Calculated properties

At the RPA+ on HSE06's orbitals level, B migration by the interstitial mechanism in HfZrO4 (ordered ferroelectric, charge +3) (remark: this method missed its lab check) shows a migration energy E$_{m}$ parallel to [1 0 0] of 0.80 eV.

At the r²SCAN with HSE06 band edges level, the hydrogen interstitial (H$_{i}$) in InAl$_{3}$N$_{4}$ (space group #8) shows a charge-state transition level (+1/-1) referenced to the VBM of 2.64 eV and a charge-state transition level (+1/-1) under the CBM of 0.87 eV.

At the r²SCAN level, a dilute Si dopant in C14 TaCr$_{2}$ (remark: it replaces Cr; with a chemical potential of 0.0 eV for the replaced atom) shows an enthalpy of solution from the pure element of -2.07 eV.

At the r²SCAN+rVV10 with HSE06 band edges level, a zirconium monovacancy (V$_{Zr}$) in ZrNBr (space group #166) shows a zero-phonon energy for hole capture at a centre of charge +1 of 1.33 eV, a reorganization energy for hole capture by the q = +1 defect of 0.75 eV, an avg. phonon energy (h⁺ capture at q = +1) of 89 meV, a S (Huang–Rhys, lower bound) for h⁺ capture at q = +1 of 8.5 and a classical activation barrier to radiationless hole capture at a centre of charge +1 of 0.11 eV.

At the r²SCAN level, the epsilon-Au$_{3}$In (010) surface (top layer 2 Au, then AuIn) shows a workfunction of 5.2 eV.

At the r²SCAN level, a neutral gadolinium monovacancy (V$_{Gd}$) in GdTaO$_{4}$ (space group #13) (Gd-rich limit) shows a ΔE$_{f}$ without atomic relaxation of 16.71 eV and a ΔM$_{tot}$ of 6 μB.

At the r²SCAN+rVV10 with HSE06 band edges level, substitutional bismuth on the indium site (Bi$_{In}$) in InAs (remark: further charges may be stable) shows a charge-state transition level (+2/+1) referenced to the VBM of 0.03 eV and a charge-state transition level (+2/+1) under the CBM of 0.39 eV.

According to r²SCAN, the SrNb$_{5}$Se$_{8}$ (100) surface (space group #12) (top layer 1.5 Se (out of 2 Se), then Nb) has a workfunction of 5.3 eV.

According to HSE06, the Zn$_{3}$Mn$_{3}$O$_{8}$ (11$\bar{1}$) surface (space group #12) (top layer half a plane of Zn, then Mn$_{2}$O$_{4}$, from the bulk band edges) has a valence band maximum below the vacuum level of 5.5 eV.

According to r²SCAN, the (111) surface of Y2CuO4 (space group Cmce) (ending in half a plane of O over 2 Y, from the bulk band edges) has a valence band maximum below the vacuum level of 4.9 eV.

At the r²SCAN+rVV10 with HSE06 band edges level, a gold monovacancy (V$_{Au}$) in K$_{3}$Au$_{3}$Sb$_{2}$ (space group #166) shows a zero-phonon energy for hole capture at a centre of charge -1 of 0.71 eV, a reorganization energy for hole capture by the q = -1 defect of 0.15 eV, an avg. phonon energy (h⁺ capture at q = -1) of 10 meV, a S (Huang–Rhys, lower bound) for h⁺ capture at q = -1 of 14.7, a classical activation barrier to radiationless hole capture at a centre of charge -1 of 0.52 eV and a luminescence peak if a centre of charge -1 captures a hole radiatively of 0.56 eV.

According to HSE06, interstitial H in TlBiTe2 (space group R-3m) (remark: further charges may be stable) has a charge-state transition level (+1/-1) referenced to the VBM of 0.60 eV and a charge-state transition level (+1/-1) under the CBM of 0.07 eV.

At the r²SCAN level, the La$_{3}$Pd$_{5}$Si (101) surface (space group #74) (top layer half a plane of Pd, then La) shows a surface relaxation Δz of the outer Pd atoms (relative to the slab center, outward positive) of -0.33 Å.

According to r²SCAN, a dilute As dopant in BaRu$_{2}$Ge$_{2}$ (space group #70) (remark: it replaces Ge) has a dissolution energy at saturation of 0.00 eV and a ΔV of -1.1 Å³ per solute atom.

According to r²SCAN with HSE06 band edges, interstitial O in Ag2CdO4 (space group I41/a) has a charge-state transition level (+1/0) referenced to the VBM of 0.89 eV and a charge-state transition level (+1/0) under the CBM of 1.26 eV.

At the r²SCAN+rVV10 with HSE06 band edges level, substitutional lead on the bismuth site (Pb$_{Bi}$) in BiInTeS$_{2}$ (space group #11) shows a charge-state transition level (+3/-1) referenced to the VBM of 0.56 eV and a charge-state transition level (+3/-1) under the CBM of 1.05 eV.